Simulation summary

With transition-state theory on r²SCAN+rVV10 (no better than guessing on published processes), we obtain for the initial uptake of (cyclopentadienyl)tris(dimethylamido)hafnium after the inhibitor butylphosphonic acid (100 Pa; a layer with a one-molecule gap in each cell wherever it stays) on clean (111) surface of copper in comparison with amorphous SiO2 bearing 4.1 OH per square nanometer (precursor at 10 Pa) (remark: this method missed its lab check on sticking probabilities; first steps on ideal surfaces, not a film's selectivity; one patch of a glass that a learned potential made; the slab has a lower form; this approach missed its lab check on selectivity; uptake on Cu(111) is rough; uptake on SiO2 may be too high) an orders of magnitude by which uptake on Cu(111) is faster than on SiO2 at 150 °C of -19.6, an orders of magnitude by which uptake on Cu(111) is faster than on SiO2 at 250 °C of -17.1 and an orders of magnitude by which uptake on Cu(111) is faster than on SiO2 at 350 °C of -15.3.